Relaxed structures from a DFT study of a neutral Al atom on Ge's site in clean Ge(001)-2×1, strained by −3.0% in its plane

They can include metastable forms and reference structures, such as a clean host or a free molecule. Learned potentials proposed many of the starting structures, and made any amorphous part.

A slab (AlGe111H16), relaxed in r2SCAN+rVV10 with the first 32 atoms held:
128
Lattice="10.975 0 0 0 10.975 0 0 0 32.5" pbc="T T F"
H 3.304 0.56 6
H 8.791 0.56 6
H 4.928 2.184 6
H 10.415 2.184 6
H 0.56 3.304 6
H 6.047 3.304 6
H 2.184 4.928 6
H 7.671 4.928 6
H 3.304 6.047 6
H 8.791 6.047 6
H 4.928 7.671 6
H 10.415 7.671 6
H 0.56 8.791 6
H 6.047 8.791 6
H 2.184 10.415 6
H 7.671 10.415 6
Ge 4.116 1.372 7.026
Ge 9.603 1.372 7.026
Ge 1.372 4.116 7.026
Ge 6.859 4.116 7.026
Ge 4.116 6.859 7.026
Ge 9.603 6.859 7.026
Ge 1.372 9.603 7.026
Ge 6.859 9.603 7.026
Ge 0 0 8.47
Ge 5.487 0 8.47
Ge 2.744 2.744 8.47
Ge 8.231 2.744 8.47
Ge 0 5.487 8.47
Ge 5.487 5.487 8.47
Ge 2.744 8.231 8.47
Ge 8.231 8.231 8.47
Ge 1.372 1.372 9.904
Ge 6.859 1.372 9.91
Ge 4.116 4.116 9.91
Ge 9.603 4.116 9.904
Ge 1.372 6.859 9.91
Ge 6.859 6.859 9.904
Ge 4.116 9.603 9.904
Ge 9.603 9.603 9.91
Ge 2.744 0 11.344
Ge 0 2.744 11.344
Ge 8.231 5.488 11.345
Ge 5.488 8.232 11.345
Ge 8.231 0 11.356
Ge 5.488 2.743 11.356
Ge 2.743 5.488 11.356
Ge 0 8.231 11.356
Ge 4.11 1.367 12.792
Ge 9.607 1.378 12.791
Ge 1.367 4.11 12.792
Ge 6.865 4.12 12.792
Ge 4.12 6.865 12.792
Ge 9.598 6.855 12.793
Ge 1.377 9.607 12.791
Ge 6.855 9.599 12.793
Ge 0.005 0.005 14.235
Ge 2.734 2.734 14.24
Ge 8.241 2.754 14.24
Ge 5.493 5.493 14.236
Ge 10.969 5.481 14.239
Ge 2.753 8.242 14.24
Ge 8.221 8.221 14.24
Ge 5.48 10.969 14.239
Ge 1.367 1.367 15.699
Ge 6.859 1.375 15.659
Ge 4.114 4.115 15.658
Ge 9.606 4.119 15.704
Ge 1.374 6.86 15.659
Ge 6.855 6.855 15.701
Ge 4.119 9.606 15.704
Ge 9.602 9.603 15.658
Ge 8.229 -0.001 17.098
Ge 5.487 2.747 17.101
Ge 2.746 5.488 17.1
Ge 10.974 8.23 17.098
Ge 2.742 0.001 17.16
Ge 0.001 2.741 17.16
Ge 8.229 5.488 17.163
Ge 5.488 8.229 17.162
Ge 4.133 1.398 18.57
Ge 9.575 1.353 18.569
Ge 1.398 4.133 18.57
Ge 6.835 4.097 18.578
Ge 4.096 6.834 18.576
Ge 9.62 6.885 18.572
Ge 1.353 9.575 18.569
Ge 6.885 9.62 18.572
Ge 5.504 0.019 20.011
Ge 8.18 2.698 20.035
Ge 2.801 2.802 20.033
Ge 0.019 5.504 20.01
Ge 5.472 5.473 20.04
Ge 2.698 8.179 20.034
Ge 8.277 8.277 20.037
Ge 10.949 10.95 20.009
Ge 1.381 1.384 21.349
Ge 9.582 4.117 21.37
Ge 6.877 6.88 21.4
Ge 4.115 9.583 21.369
Ge 6.828 1.351 21.551
Ge 4.14 4.139 21.579
Ge 1.352 6.827 21.551
Ge 9.624 9.624 21.555
Ge 10.971 2.739 22.781
Ge 8.213 5.456 22.837
Ge 5.454 8.216 22.839
Ge 2.735 10.971 22.78
Ge 10.962 8.207 23.038
Ge 8.209 10.962 23.039
Ge 5.504 2.747 23.07
Ge 2.749 5.503 23.07
Ge 3.967 1.391 24.396
Ge 9.543 1.52 24.379
Ge 1.396 3.964 24.398
Ge 9.436 6.921 24.445
Ge 6.927 9.433 24.448
Ge 1.519 9.541 24.379
Ge 6.96 4.105 24.457
Ge 4.105 6.96 24.458
Ge 0.698 0.697 25.199
Ge 10.249 4.784 25.233
Ge 4.787 10.242 25.231
Al 6.322 6.322 25.359
Ge 2.362 2.357 26.067
Ge 8.602 3.099 26.083
Ge 3.098 8.601 26.084
Ge 8.016 8.009 26.178

A slab (AlGe111H16), relaxed in r2SCAN+rVV10 with the first 32 atoms held:
128
Lattice="10.975 0 0 0 10.975 0 0 0 32.5" pbc="T T F"
H 3.304 0.56 6
H 8.791 0.56 6
H 4.928 2.184 6
H 10.415 2.184 6
H 0.56 3.304 6
H 6.047 3.304 6
H 2.184 4.928 6
H 7.671 4.928 6
H 3.304 6.047 6
H 8.791 6.047 6
H 4.928 7.671 6
H 10.415 7.671 6
H 0.56 8.791 6
H 6.047 8.791 6
H 2.184 10.415 6
H 7.671 10.415 6
Ge 4.116 1.372 7.026
Ge 9.603 1.372 7.026
Ge 1.372 4.116 7.026
Ge 6.859 4.116 7.026
Ge 4.116 6.859 7.026
Ge 9.603 6.859 7.026
Ge 1.372 9.603 7.026
Ge 6.859 9.603 7.026
Ge 0 0 8.47
Ge 5.487 0 8.47
Ge 2.744 2.744 8.47
Ge 8.231 2.744 8.47
Ge 0 5.487 8.47
Ge 5.487 5.487 8.47
Ge 2.744 8.231 8.47
Ge 8.231 8.231 8.47
Ge 1.372 1.372 9.904
Ge 6.86 1.372 9.91
Ge 4.116 4.116 9.91
Ge 9.603 4.116 9.904
Ge 1.372 6.86 9.91
Ge 6.859 6.859 9.904
Ge 4.116 9.603 9.904
Ge 9.603 9.603 9.91
Ge 2.744 0 11.344
Ge 0 2.744 11.344
Ge 8.231 5.488 11.345
Ge 5.488 8.231 11.345
Ge 8.232 0 11.357
Ge 5.488 2.744 11.356
Ge 2.744 5.488 11.356
Ge 0 8.232 11.357
Ge 4.112 1.367 12.791
Ge 9.609 1.376 12.793
Ge 1.367 4.112 12.791
Ge 6.864 4.12 12.793
Ge 4.12 6.864 12.793
Ge 9.598 6.855 12.791
Ge 1.377 9.609 12.793
Ge 6.855 9.598 12.792
Ge 0.01 0.01 14.243
Ge 2.739 2.739 14.235
Ge 8.238 2.75 14.24
Ge 5.497 5.496 14.241
Ge 10.965 5.479 14.238
Ge 2.749 8.239 14.24
Ge 8.226 8.226 14.24
Ge 5.479 10.964 14.238
Ge 1.378 1.378 15.702
Ge 6.858 1.368 15.658
Ge 4.116 4.116 15.659
Ge 9.601 4.115 15.703
Ge 1.367 6.86 15.658
Ge 6.862 6.862 15.703
Ge 4.115 9.601 15.703
Ge 9.605 9.605 15.663
Ge 8.231 0 17.106
Ge 5.489 2.741 17.098
Ge 2.741 5.491 17.097
Ge -0.001 8.231 17.107
Ge 2.747 0.003 17.161
Ge 0.004 2.746 17.161
Ge 8.233 5.49 17.163
Ge 5.49 8.232 17.162
Ge 4.146 1.389 18.575
Ge 9.587 1.352 18.572
Ge 1.39 4.147 18.573
Ge 6.838 4.092 18.568
Ge 4.092 6.838 18.569
Ge 9.619 6.885 18.581
Ge 1.352 9.586 18.572
Ge 6.886 9.62 18.579
Ge 5.539 0.039 20.037
Ge 8.217 2.726 20.022
Ge 2.767 2.769 20.015
Ge 5.445 5.444 20.017
Ge 0.041 5.538 20.036
Ge 2.727 8.217 20.023
Ge 8.248 8.248 20.044
Ge 10.921 10.921 20.031
Ge 1.358 1.363 21.359
Ge 9.598 4.145 21.388
Ge 6.832 6.837 21.388
Ge 4.144 9.6 21.391
Ge 4.106 4.105 21.547
Ge 6.902 1.375 21.552
Ge 1.376 6.901 21.551
Ge 9.588 9.587 21.575
Ge 2.747 0.01 22.792
Ge 0.003 2.749 22.794
Ge 8.257 5.53 22.837
Ge 5.526 8.257 22.843
Ge 5.511 2.749 23.023
Ge 2.75 5.508 23.023
Ge 10.955 8.209 23.085
Ge 8.209 10.953 23.085
Ge 4.192 1.224 24.392
Ge 9.775 1.308 24.408
Ge 1.224 4.189 24.391
Ge 6.866 4.188 24.44
Ge 4.191 6.855 24.448
Ge 1.318 9.772 24.403
Ge 9.495 6.841 24.482
Ge 6.843 9.494 24.485
Ge 2.066 2.063 25.219
Ge 9.02 3.462 25.207
Ge 3.469 9.012 25.207
Al 6.444 6.436 25.392
Ge 0.403 0.394 26.094
Ge 10.603 5.185 26.05
Ge 5.185 10.602 26.052
Ge 8.11 8.107 26.169

A slab (AlGe111H16), relaxed in r2SCAN+rVV10 with the first 32 atoms held:
128
Lattice="10.975 0 0 0 10.975 0 0 0 32.5" pbc="T T F"
H 3.304 0.56 6
H 8.791 0.56 6
H 4.928 2.184 6
H 10.415 2.184 6
H 0.56 3.304 6
H 6.047 3.304 6
H 2.184 4.928 6
H 7.671 4.928 6
H 3.304 6.047 6
H 8.791 6.047 6
H 4.928 7.671 6
H 10.415 7.671 6
H 0.56 8.791 6
H 6.047 8.791 6
H 2.184 10.415 6
H 7.671 10.415 6
Ge 4.116 1.372 7.026
Ge 9.603 1.372 7.026
Ge 1.372 4.116 7.026
Ge 6.859 4.116 7.026
Ge 4.116 6.859 7.026
Ge 9.603 6.859 7.026
Ge 1.372 9.603 7.026
Ge 6.859 9.603 7.026
Ge 0 0 8.47
Ge 5.487 0 8.47
Ge 2.744 2.744 8.47
Ge 8.231 2.744 8.47
Ge 0 5.487 8.47
Ge 5.487 5.487 8.47
Ge 2.744 8.231 8.47
Ge 8.231 8.231 8.47
Ge 1.373 1.371 9.903
Ge 6.859 1.373 9.91
Ge 4.115 4.115 9.909
Ge 9.603 4.116 9.903
Ge 1.372 6.86 9.91
Ge 6.861 6.858 9.904
Ge 4.115 9.603 9.903
Ge 9.603 9.603 9.91
Ge 0.001 2.744 11.343
Ge 8.232 5.486 11.348
Ge 5.488 8.231 11.343
Ge 2.743 10.974 11.347
Ge 8.231 0.001 11.357
Ge 5.486 2.744 11.357
Ge 2.744 5.488 11.356
Ge -0.001 8.232 11.357
Ge 4.111 1.366 12.793
Ge 9.61 1.378 12.789
Ge 1.367 4.111 12.79
Ge 6.863 4.119 12.795
Ge 4.122 6.864 12.79
Ge 9.599 6.855 12.795
Ge 1.375 9.608 12.795
Ge 6.854 9.598 12.79
Ge 0.008 0.013 14.243
Ge 2.737 2.739 14.238
Ge 8.238 2.746 14.239
Ge 5.499 5.5 14.242
Ge 10.967 5.476 14.242
Ge 2.751 8.235 14.238
Ge 8.223 8.227 14.239
Ge 5.478 10.963 14.241
Ge 1.371 1.381 15.705
Ge 6.866 1.359 15.66
Ge 4.121 4.115 15.657
Ge 9.596 4.115 15.701
Ge 1.378 6.851 15.66
Ge 6.861 6.867 15.707
Ge 4.111 9.599 15.703
Ge 9.602 9.606 15.66
Ge 5.5 2.744 17.091
Ge 2.751 5.48 17.107
Ge 0.003 8.231 17.091
Ge 8.229 10.963 17.118
Ge 2.743 0.004 17.158
Ge 10.965 2.747 17.165
Ge 8.232 5.492 17.165
Ge 5.484 8.234 17.17
Ge 4.149 1.395 18.556
Ge 9.576 1.352 18.582
Ge 1.383 4.143 18.573
Ge 6.842 4.092 18.572
Ge 4.106 6.826 18.582
Ge 9.628 6.892 18.569
Ge 1.345 9.582 18.562
Ge 6.872 9.617 18.599
Ge 5.537 0.072 20.044
Ge 8.214 2.734 20.039
Ge 2.763 2.755 19.998
Ge 5.45 5.425 20.044
Ge 0.052 5.558 20.034
Ge 2.722 8.213 20.007
Ge 8.242 8.224 20.047
Ge 10.918 10.914 20.027
Ge 1.384 1.327 21.347
Ge 9.645 4.137 21.375
Ge 6.904 6.758 21.421
Ge 4.145 9.594 21.355
Ge 4.084 4.076 21.542
Ge 6.852 1.436 21.585
Ge 1.384 6.915 21.567
Ge 9.556 9.598 21.564
Ge 0.045 2.727 22.762
Ge 5.525 8.21 22.763
Ge 2.742 10.927 22.801
Ge 8.269 5.383 22.917
Ge 2.756 5.506 23.024
Ge 8.226 0.043 23.061
Ge 5.479 2.807 23.092
Ge 10.943 8.255 23.07
Ge 4.15 1.211 24.361
Ge 9.695 1.481 24.381
Ge 1.234 4.178 24.37
Ge 9.671 6.707 24.448
Ge 4.225 6.906 24.379
Ge 6.723 9.623 24.376
Ge 1.223 9.825 24.436
Al 6.634 4.371 24.598
Ge 2.034 2.051 25.206
Ge 3.371 9.025 25.192
Ge 8.826 3.572 25.296
Ge 7.502 7.488 25.257
Ge 0.289 0.486 26.081
Ge 10.655 5.097 26.095
Ge 5.113 10.601 26.054
Ge 5.731 6.059 26.204

A slab (AlGe111H16), relaxed in r2SCAN+rVV10 with the first 32 atoms held:
128
Lattice="10.975 0 0 0 10.975 0 0 0 32.5" pbc="T T F"
H 3.304 0.56 6
H 8.791 0.56 6
H 4.928 2.184 6
H 10.415 2.184 6
H 0.56 3.304 6
H 6.047 3.304 6
H 2.184 4.928 6
H 7.671 4.928 6
H 3.304 6.047 6
H 8.791 6.047 6
H 4.928 7.671 6
H 10.415 7.671 6
H 0.56 8.791 6
H 6.047 8.791 6
H 2.184 10.415 6
H 7.671 10.415 6
Ge 4.116 1.372 7.026
Ge 9.603 1.372 7.026
Ge 1.372 4.116 7.026
Ge 6.859 4.116 7.026
Ge 4.116 6.859 7.026
Ge 9.603 6.859 7.026
Ge 1.372 9.603 7.026
Ge 6.859 9.603 7.026
Ge 0 0 8.47
Ge 5.487 0 8.47
Ge 2.744 2.744 8.47
Ge 8.231 2.744 8.47
Ge 0 5.487 8.47
Ge 5.487 5.487 8.47
Ge 2.744 8.231 8.47
Ge 8.231 8.231 8.47
Ge 1.372 1.371 9.904
Ge 6.859 1.371 9.91
Ge 4.116 4.115 9.91
Ge 9.602 4.117 9.904
Ge 1.372 6.859 9.91
Ge 6.859 6.859 9.904
Ge 4.115 9.604 9.903
Ge 9.604 9.603 9.91
Ge 2.742 0 11.347
Ge 0 2.744 11.343
Ge 8.23 5.488 11.348
Ge 5.488 8.233 11.343
Ge 8.232 0 11.356
Ge 5.488 2.743 11.357
Ge 2.744 5.487 11.357
Ge 0.001 8.23 11.358
Ge 4.11 1.367 12.793
Ge 9.608 1.379 12.79
Ge 1.367 4.11 12.791
Ge 6.863 4.119 12.795
Ge 4.121 6.866 12.79
Ge 9.598 6.856 12.795
Ge 1.376 9.606 12.795
Ge 6.855 9.598 12.79
Ge 0.003 0.007 14.238
Ge 2.732 2.734 14.242
Ge 8.244 2.755 14.242
Ge 5.489 5.494 14.239
Ge 10.97 5.479 14.239
Ge 2.756 8.239 14.243
Ge 8.22 8.223 14.242
Ge 5.482 10.968 14.239
Ge 1.367 1.367 15.703
Ge 6.859 1.377 15.657
Ge 4.103 4.121 15.661
Ge 9.611 4.117 15.708
Ge 1.375 6.858 15.66
Ge 6.858 6.852 15.701
Ge 4.124 9.603 15.705
Ge 9.595 9.609 15.66
Ge 8.224 0.008 17.106
Ge 5.487 2.756 17.092
Ge 2.732 5.484 17.119
Ge -0.001 8.233 17.09
Ge 2.747 -0.001 17.159
Ge 0.003 2.74 17.17
Ge 8.235 5.488 17.165
Ge 5.49 8.221 17.164
Ge 4.138 1.405 18.558
Ge 9.569 1.362 18.583
Ge 1.386 4.129 18.599
Ge 6.835 4.098 18.572
Ge 4.095 6.832 18.582
Ge 9.635 6.884 18.57
Ge 1.351 9.576 18.562
Ge 6.887 9.615 18.572
Ge 5.499 0.019 19.998
Ge 8.167 2.707 20.045
Ge 2.815 2.793 20.044
Ge 5.477 5.469 20.039
Ge 10.966 5.498 20.047
Ge 2.682 8.174 20.027
Ge 8.301 8.284 20.033
Ge 10.956 10.952 20.006
Ge 4.073 9.613 21.347
Ge 1.364 1.4 21.355
Ge 9.502 4.16 21.422
Ge 6.881 6.9 21.374
Ge 6.817 1.341 21.543
Ge 4.178 4.109 21.586
Ge 1.365 6.812 21.564
Ge 9.656 9.616 21.566
Ge 10.954 2.779 22.761
Ge 5.471 8.273 22.763
Ge 2.697 10.97 22.799
Ge 8.129 5.528 22.918
Ge 8.248 0.012 23.025
Ge 5.548 2.736 23.094
Ge 2.785 5.482 23.063
Ge 0.022 8.2 23.069
Ge 3.952 1.407 24.363
Ge 9.648 1.484 24.378
Ge 1.387 3.978 24.376
Ge 4.222 6.952 24.382
Ge 1.592 9.457 24.433
Ge 6.919 9.467 24.372
Ge 9.45 6.931 24.45
Al 7.113 3.894 24.596
Ge 0.79 0.628 25.194
Ge 4.789 10.265 25.204
Ge 10.23 4.761 25.26
Ge 6.318 6.088 25.294
Ge 2.366 2.369 26.053
Ge 7.842 7.917 26.097
Ge 3.224 8.521 26.081
Ge 8.801 2.99 26.204

A slab (AlGe111H16), relaxed in r2SCAN+rVV10 with the first 32 atoms held:
128
Lattice="10.975 0 0 0 10.975 0 0 0 32.5" pbc="T T F"
H 3.304 0.56 6
H 8.791 0.56 6
H 4.928 2.184 6
H 10.415 2.184 6
H 0.56 3.304 6
H 6.047 3.304 6
H 2.184 4.928 6
H 7.671 4.928 6
H 3.304 6.047 6
H 8.791 6.047 6
H 4.928 7.671 6
H 10.415 7.671 6
H 0.56 8.791 6
H 6.047 8.791 6
H 2.184 10.415 6
H 7.671 10.415 6
Ge 4.116 1.372 7.026
Ge 9.603 1.372 7.026
Ge 1.372 4.116 7.026
Ge 6.859 4.116 7.026
Ge 4.116 6.859 7.026
Ge 9.603 6.859 7.026
Ge 1.372 9.603 7.026
Ge 6.859 9.603 7.026
Ge 0 0 8.47
Ge 5.487 0 8.47
Ge 2.744 2.744 8.47
Ge 8.231 2.744 8.47
Ge 0 5.487 8.47
Ge 5.487 5.487 8.47
Ge 2.744 8.231 8.47
Ge 8.231 8.231 8.47
Ge 1.372 1.371 9.903
Ge 6.859 1.372 9.91
Ge 4.116 4.116 9.91
Ge 9.602 4.116 9.904
Ge 1.372 6.859 9.91
Ge 6.86 6.859 9.904
Ge 4.115 9.604 9.903
Ge 9.604 9.603 9.91
Ge 0.001 2.745 11.343
Ge 8.23 5.487 11.346
Ge 5.488 8.233 11.343
Ge 2.742 10.974 11.345
Ge 8.233 0.001 11.356
Ge 5.487 2.743 11.356
Ge 2.745 5.488 11.357
Ge 0 8.23 11.357
Ge 4.109 1.367 12.791
Ge 9.61 1.378 12.79
Ge 1.368 4.111 12.791
Ge 6.862 4.119 12.794
Ge 4.122 6.867 12.792
Ge 9.598 6.854 12.793
Ge 1.376 9.607 12.795
Ge 6.856 9.598 12.791
Ge 0.006 0.008 14.24
Ge 2.734 2.734 14.239
Ge 8.242 2.752 14.239
Ge 5.493 5.496 14.239
Ge 10.969 5.48 14.239
Ge 2.754 8.24 14.243
Ge 8.223 8.223 14.24
Ge 5.481 10.968 14.235
Ge 1.37 1.371 15.704
Ge 6.861 1.37 15.654
Ge 4.109 4.119 15.658
Ge 9.606 4.118 15.704
Ge 1.374 6.858 15.661
Ge 6.86 6.857 15.704
Ge 4.122 9.606 15.703
Ge 9.601 9.604 15.66
Ge 5.497 2.756 17.087
Ge 2.735 5.482 17.111
Ge 0.005 8.234 17.1
Ge 8.223 10.97 17.102
Ge 2.749 0.003 17.16
Ge 10.972 2.742 17.164
Ge 8.241 5.494 17.166
Ge 5.486 8.225 17.163
Ge 9.572 1.349 18.57
Ge 4.145 1.412 18.554
Ge 1.377 4.139 18.586
Ge 6.841 4.102 18.568
Ge 4.093 6.832 18.578
Ge 9.637 6.888 18.581
Ge 1.361 9.577 18.57
Ge 6.886 9.607 18.578
Ge 5.509 0.03 19.997
Ge 8.192 2.715 20.026
Ge 2.794 2.793 20.019
Ge 5.47 5.466 20.03
Ge 2.694 8.173 20.034
Ge 10.947 10.941 20.006
Ge 0.014 5.517 20.055
Ge 8.279 8.26 20.05
Ge 1.367 1.386 21.342
Ge 4.108 9.6 21.349
Ge 9.55 4.136 21.408
Ge 6.891 6.839 21.407
Ge 6.834 1.369 21.528
Ge 4.13 4.131 21.555
Ge 1.37 6.842 21.593
Ge 9.642 9.604 21.567
Ge 0.075 2.827 22.763
Ge 5.521 8.281 22.778
Ge 2.696 10.943 22.768
Ge 8.203 5.476 22.923
Ge 8.247 0.036 23.013
Ge 5.484 2.729 23.032
Ge 2.79 5.494 23.094
Ge 10.946 8.194 23.103
Ge 3.934 1.393 24.327
Ge 9.698 1.475 24.356
Ge 1.343 4.07 24.431
Ge 4.166 7.044 24.401
Ge 1.532 9.52 24.419
Ge 6.962 9.483 24.402
Ge 9.533 6.765 24.492
Al 6.817 4.055 24.578
Ge 0.838 0.725 25.227
Ge 4.801 10.271 25.204
Ge 6.274 6.28 25.341
Ge 9.067 3.598 25.368
Ge 2.433 2.445 26.043
Ge 10.786 5.206 26.069
Ge 7.952 7.936 26.104
Ge 3.159 8.602 26.083

A slab (AlGe111H16), relaxed in r2SCAN+rVV10 with the first 32 atoms held:
128
Lattice="10.975 0 0 0 10.975 0 0 0 32.5" pbc="T T F"
H 3.304 0.56 6
H 8.791 0.56 6
H 4.928 2.184 6
H 10.415 2.184 6
H 0.56 3.304 6
H 6.047 3.304 6
H 2.184 4.928 6
H 7.671 4.928 6
H 3.304 6.047 6
H 8.791 6.047 6
H 4.928 7.671 6
H 10.415 7.671 6
H 0.56 8.791 6
H 6.047 8.791 6
H 2.184 10.415 6
H 7.671 10.415 6
Ge 4.116 1.372 7.026
Ge 9.603 1.372 7.026
Ge 1.372 4.116 7.026
Ge 6.859 4.116 7.026
Ge 4.116 6.859 7.026
Ge 9.603 6.859 7.026
Ge 1.372 9.603 7.026
Ge 6.859 9.603 7.026
Ge 0 0 8.47
Ge 5.487 0 8.47
Ge 2.744 2.744 8.47
Ge 8.231 2.744 8.47
Ge 0 5.487 8.47
Ge 5.487 5.487 8.47
Ge 2.744 8.231 8.47
Ge 8.231 8.231 8.47
Ge 1.372 1.371 9.904
Ge 6.859 1.371 9.909
Ge 4.116 4.116 9.909
Ge 9.603 4.116 9.904
Ge 1.372 6.859 9.909
Ge 6.86 6.859 9.904
Ge 4.115 9.604 9.904
Ge 9.603 9.604 9.909
Ge 2.744 0 11.348
Ge 0 2.744 11.345
Ge 8.23 5.487 11.348
Ge 5.487 8.231 11.345
Ge 8.231 0 11.356
Ge 5.487 2.744 11.355
Ge 2.744 5.487 11.356
Ge 0 8.231 11.355
Ge 4.113 1.37 12.793
Ge 9.607 1.377 12.792
Ge 1.368 4.11 12.792
Ge 6.862 4.117 12.793
Ge 4.12 6.864 12.792
Ge 9.599 6.857 12.793
Ge 1.376 9.606 12.793
Ge 6.855 9.598 12.792
Ge 0.005 0.005 14.239
Ge 2.735 2.736 14.243
Ge 8.24 2.752 14.243
Ge 5.49 5.491 14.24
Ge 10.97 5.483 14.239
Ge 2.754 8.24 14.242
Ge 8.221 8.223 14.242
Ge 5.484 10.971 14.24
Ge 1.37 1.367 15.7
Ge 6.864 1.37 15.666
Ge 4.11 4.117 15.666
Ge 9.606 4.121 15.7
Ge 1.375 6.859 15.662
Ge 6.857 6.853 15.699
Ge 4.118 9.609 15.7
Ge 9.6 9.603 15.662
Ge 5.487 2.744 17.103
Ge 2.739 5.489 17.118
Ge 0 8.231 17.103
Ge 8.236 10.974 17.117
Ge 2.744 0 17.163
Ge 0 2.744 17.156
Ge 8.231 5.487 17.163
Ge 5.487 8.231 17.154
Ge 4.135 1.395 18.572
Ge 9.59 1.361 18.58
Ge 1.385 4.127 18.58
Ge 6.84 4.093 18.572
Ge 4.093 6.854 18.574
Ge 9.626 6.882 18.574
Ge 1.349 9.581 18.575
Ge 6.882 9.609 18.574
Ge 5.516 0.019 20.015
Ge 8.172 2.686 20.038
Ge 2.803 2.802 20.038
Ge 0.006 5.498 20.035
Ge 5.459 5.468 20.015
Ge 2.689 8.189 20.045
Ge 8.286 8.273 20.044
Ge 10.969 10.965 20.034
Ge 1.412 1.384 21.394
Ge 9.562 4.104 21.394
Ge 6.881 6.852 21.376
Ge 4.094 9.612 21.377
Ge 6.8 1.376 21.549
Ge 4.175 4.112 21.551
Ge 1.349 6.828 21.564
Ge 9.627 9.634 21.563
Ge -0.001 2.744 22.799
Ge 5.488 8.232 22.768
Ge 2.763 0.007 22.869
Ge 8.211 5.481 22.87
Ge 8.206 0.021 23.024
Ge 2.769 5.466 23.027
Ge 0 8.231 23.049
Al 5.487 2.743 23.126
Ge 9.57 1.505 24.399
Ge 1.405 3.981 24.4
Ge 4.132 6.968 24.377
Ge 9.436 6.959 24.428
Ge 1.541 9.502 24.428
Ge 6.845 9.495 24.377
Ge 3.947 1.461 24.523
Ge 7.028 4.025 24.524
Ge 0.692 0.649 25.239
Ge 10.28 4.834 25.237
Ge 6.265 6.188 25.261
Ge 4.715 10.277 25.265
Ge 2.265 2.353 26.13
Ge 8.707 3.129 26.129
Ge 7.845 7.951 26.085
Ge 3.133 8.512 26.084

A slab (AlGe111H16), relaxed in r2SCAN+rVV10 with the first 32 atoms held:
128
Lattice="10.975 0 0 0 10.975 0 0 0 32.5" pbc="T T F"
H 3.304 0.56 6
H 8.791 0.56 6
H 4.928 2.184 6
H 10.415 2.184 6
H 0.56 3.304 6
H 6.047 3.304 6
H 2.184 4.928 6
H 7.671 4.928 6
H 3.304 6.047 6
H 8.791 6.047 6
H 4.928 7.671 6
H 10.415 7.671 6
H 0.56 8.791 6
H 6.047 8.791 6
H 2.184 10.415 6
H 7.671 10.415 6
Ge 4.116 1.372 7.026
Ge 9.603 1.372 7.026
Ge 1.372 4.116 7.026
Ge 6.859 4.116 7.026
Ge 4.116 6.859 7.026
Ge 9.603 6.859 7.026
Ge 1.372 9.603 7.026
Ge 6.859 9.603 7.026
Ge 0 0 8.47
Ge 5.487 0 8.47
Ge 2.744 2.744 8.47
Ge 8.231 2.744 8.47
Ge 0 5.487 8.47
Ge 5.487 5.487 8.47
Ge 2.744 8.231 8.47
Ge 8.231 8.231 8.47
Ge 1.372 1.372 9.904
Ge 6.86 1.372 9.909
Ge 4.115 4.116 9.909
Ge 9.602 4.116 9.904
Ge 1.372 6.859 9.909
Ge 6.86 6.859 9.904
Ge 4.115 9.604 9.904
Ge 9.603 9.603 9.909
Ge 2.744 0.001 11.348
Ge 0 2.744 11.345
Ge 8.231 5.487 11.348
Ge 5.487 8.231 11.345
Ge 8.231 0 11.356
Ge 5.487 2.744 11.355
Ge 2.744 5.487 11.356
Ge 0 8.231 11.355
Ge 4.114 1.369 12.793
Ge 9.608 1.377 12.792
Ge 1.367 4.111 12.792
Ge 6.861 4.118 12.793
Ge 4.121 6.863 12.792
Ge 9.6 6.855 12.793
Ge 1.375 9.607 12.793
Ge 6.854 9.599 12.792
Ge 0.008 0.01 14.242
Ge 2.74 2.741 14.24
Ge 8.235 2.747 14.24
Ge 5.495 5.496 14.243
Ge 10.966 5.477 14.242
Ge 2.749 8.236 14.239
Ge 8.226 8.227 14.239
Ge 5.48 10.966 14.243
Ge 1.378 1.374 15.699
Ge 6.861 1.367 15.666
Ge 4.114 4.121 15.666
Ge 9.597 4.113 15.7
Ge 1.372 6.856 15.662
Ge 6.864 6.862 15.7
Ge 4.111 9.601 15.7
Ge 9.603 9.606 15.662
Ge 5.487 2.744 17.103
Ge 2.742 5.492 17.118
Ge 0 8.231 17.103
Ge 8.232 10.971 17.117
Ge 2.744 0 17.163
Ge 0 2.744 17.154
Ge 8.231 5.487 17.163
Ge 5.487 8.231 17.156
Ge 9.598 1.349 18.574
Ge 4.138 1.391 18.572
Ge 1.377 4.138 18.574
Ge 6.837 4.096 18.572
Ge 4.105 6.846 18.58
Ge 9.625 6.882 18.575
Ge 1.35 9.58 18.574
Ge 6.87 9.617 18.58
Ge 5.546 0.059 20.038
Ge 8.212 2.716 20.015
Ge 2.763 2.772 20.015
Ge 5.429 5.428 20.038
Ge 0.042 5.542 20.045
Ge 2.733 8.225 20.035
Ge 8.241 8.237 20.034
Ge 10.933 10.92 20.044
Ge 1.379 1.351 21.376
Ge 9.594 4.137 21.377
Ge 6.847 6.819 21.394
Ge 4.127 9.644 21.394
Ge 6.856 1.431 21.549
Ge 4.119 4.056 21.55
Ge 1.404 6.882 21.564
Ge 9.572 9.579 21.563
Ge 10.974 2.743 22.768
Ge 5.487 8.232 22.798
Ge 2.751 0.021 22.87
Ge 8.224 5.468 22.87
Ge 8.211 0.025 23.024
Ge 2.765 5.462 23.026
Ge 0.001 8.231 23.049
Al 5.488 2.744 23.125
Ge 9.712 1.386 24.377
Ge 1.264 4.098 24.376
Ge 9.705 6.69 24.429
Ge 4.25 6.826 24.4
Ge 6.727 9.636 24.399
Ge 1.273 9.77 24.429
Ge 4.207 1.203 24.524
Ge 6.77 4.284 24.523
Ge 7.582 7.538 25.238
Ge 3.397 8.926 25.237
Ge 2.045 1.967 25.262
Ge 8.929 3.516 25.265
Ge 0.281 0.386 26.085
Ge 10.694 5.098 26.085
Ge 5.877 5.965 26.13
Ge 5.103 10.499 26.13
